## SiH3Cl adsorbed on Ir(111)-(2×2)-O with 0.25 ML O in fcc hollows, molecular adsorption, coverage 0.98 nm⁻²
r²SCAN+rVV10 results
remark: at best metastable, as a reacted form is lower in r2SCAN+rVV10
sum of the net atomic Bader charges over the adsorbate: 0.12 e
change in work function on adsorption (ΔΦ): -0.80 eV

## EtI adsorbed on dried amorphous SiO2, with strained, exposed Si and 1.4 free OH per nm², molecular adsorption, coverage 0.69 nm⁻²
r²SCAN+rVV10 results
remark: one small patch, and a learned potential made the glass; the surface is metastable, as it has a lower form
sum of the net atomic Bader charges over the adsorbate: 0.05 e
vacuum level shift upon adsorption: 0.03 eV

## CHCHCHCHCHO on Ru(0001)
rev-vdW-DF2 results
Bader net charge Q_ads: -0.95 e
ΔΦ_ads at an area of 1.02 nm² per adsorbate: -0.67 eV
maximum harmonic vibrational wavenumber of the adsorbate: 3051 cm^-1

## HCOOH* on CH2CHCH2-precovered Mo(110), 2.7 CH2CHCH2 nm⁻², lateral cell area: 1.12 nm²
rev-vdW-DF2 results
Bader net charge Q_ads: -1.05 e
ΔΦ_ads: -0.18 eV
maximum harmonic vibrational wavenumber of the adsorbate: 3499 cm^-1